Formula, Symmetry, System, Method, EA [eV]
TlBiTe2, "R-3m, rhombohedral", "(11-20) surface plane, d_slab = 9.0 Å", MS2, 3.9
ilmenite ZnSnO3, -, "(10-11) surface plane, d_slab = 8.8 Å", HSE06@PBE, 5.5